compound; space group; functional; result
NbRh6Zn5; Cmmm; DFT-r2SCAN; ρλ along the worst axis 21.6 ×10⁻¹⁶ Ω m²
Sr4AlSb4; P42/nmc; r2SCAN+rVV10; ρλ along the worst axis 54.9 ×10⁻¹⁶ Ω m²
tetragonal Ca2MnPd3Ge4; P-4m2; DFT-r2SCAN; "ρλ along the worst axis 38.3 ×10⁻¹⁶ Ω m²; transport spin polarization P_t 26 %"
La2YMg3Ir2Pt; Amm2; DFT-r2SCAN; ρλ along the worst axis 35.2 ×10⁻¹⁶ Ω m²
orthorhombic MgPtAl; Pnma; DFT-r2SCAN; ρλ along the worst axis 15.0 ×10⁻¹⁶ Ω m²
hexagonal Pt2B; P6_3/mmc; DFT-r2SCAN; ρλ along the worst axis 10.2 ×10⁻¹⁶ Ω m²
tetragonal HfPd6Sn; P4/mmm; DFT-r2SCAN; ρλ along the worst axis 32.8 ×10⁻¹⁶ Ω m²
tetragonal TmCr2Si2; I4/mmm; DFT-r2SCAN; ρλ along the worst axis 25.9 ×10⁻¹⁶ Ω m²
orthorhombic MnFe3B4; Pmm2; DFT-r2SCAN; "ρλ along the worst axis 15.7 ×10⁻¹⁶ Ω m²; transport spin polarization P_t 31 %"
Cr5Ir6Ga; Immm; DFT-r2SCAN; ρλ along the worst axis 24.6 ×10⁻¹⁶ Ω m²
monoclinic GaVO2; C2/m; r2SCAN+U; ρλ along the worst axis 467 ×10⁻¹⁶ Ω m²
tetragonal URh2B2C; I4/mmm; DFT-r2SCAN; ρλ along the worst axis 24.3 ×10⁻¹⁶ Ω m²